First-principles data

[ωB97X-D3(BJ)] gas-phase abstraction Ru(CH3)Cp(CO)2 + OH → Ru(CH2)Cp(CO)2 + H2O: 298 K reaction entropy at 1 bar = 21.3 J/(mol K), ZPE correction to ΔH_rxn = -3.9 kJ/mol
[ωB97X-D3(BJ)] the reactant complex of the gas-phase reaction Hf(N(CH3)2)4 + SiH3NHSiH3 → Hf(N(SiH3)2)(N(CH3)2)3 + HN(CH3)2, singlet; second reactant: a molecular model of an imide bridge; surface modeled: silicon nitride: H-N internuclear distance for the bond formed in going from reactants to products = 2.94 angstrom, bond order (Mayer) of the H–N bond formed on going from reactants to products = 0.00
[r2SCAN meta-GGA] V-for-Ti substitution in amorphous TiN, averaged over the different sites (remark: not checked against measurements; a learned potential made the glass; sites were chosen for an easy hop of the host's atom): impurity–vacancy binding energy with a neighboring V_Ti (positive values mean attraction) = 0.01 eV, Em into a neighbouring V_Ti = 1.24 eV, difference in vacancy-mediated diffusion activation energy from Ti self-diffusion, taken as barrier difference less vacancy binding energy = -0.12 eV
[r²SCAN+rVV10] Mo(110) with 5.4 Cl per nm² on its terrace, etch step *MoO2 + *Cl → MoO2Cl(g) (the Mo is an adatom, and takes Cl from the terrace), 1.12 nm² cell: r(Mo-Cl) at the TS, bond formed = 2.72 angstrom, length of the shortest of 3 scissile Mo-Cl bonds in the transition-state geometry = 2.54 angstrom, Mo–Cl separation at the saddle point (longest of 3 bonds broken in the reaction) = 3.92 angstrom, lower bound on the magnitude of the transition-state imaginary frequency = 72 cm-1
[r²SCAN+rVV10] InGaZnO4 in the amorphous state, reaction Ga-O + HF → Ga-F + H-O of one molecule with one Ga-O bond, for one 1.91 Å Ga–O bond chosen for a low-energy transition state, attacked Ga bonded to 5 O, leaving O bonded to 2 Ga and 1 In at 104° and 105° to that bond (remark: a learned potential made the glass; the molecule falls apart with no barrier): theoretical HOMO–LUMO gap of the product cell at Γ = 1.43 eV
[HSE06+D3(BJ)//r²SCAN+rVV10] cluster of 4 Ru atoms on the bare MgO(100) surface, before reaction with the surface (remark: the same calculation in r2SCAN+rVV10 missed its lab check; the program warned about an electronic state): energy of the heaped or upright form less the flat-lying form = -0.35 eV
[DFT-LDA] rutile TiO2 with 2 Ga for Ti and 2 interstitial H in 8 formula units, lowest arrangement found, stress-free, space group P1, the ideal rutile cell's axes a ≤ b, single domain at 0 K and fixed strain (remark: the same calculation in r2SCAN+rVV10 missed its lab check; undoped rutile TiO2 comes out much too soft): smallest principal static dielectric constant εs,min = 49.7, median eigenvalue of the static permittivity tensor εs = 57.8, largest principal component of the total (electronic + ionic) static dielectric tensor = 85.9
[binary-encounter-Bethe (BEB) theory on Hartree-Fock orbitals with an ωB97M-V threshold] gaseous Zn(SH)2, name: bis(sulfanyl)zinc (remark: not checked against measurements): electron-impact ionisation rate coefficient for Maxwellian electrons at kT = 2 eV = 4.3e-16 m³/s, electron-impact ionisation rate coefficient for Maxwellian electrons at kT = 3 eV = 3.3e-15 m³/s, electron-impact ionisation rate coefficient for Maxwellian electrons at kT = 5 eV = 1.9e-14 m³/s, electron-impact ionisation rate coefficient for Maxwellian electrons at kT = 10 eV = 8.7e-14 m³/s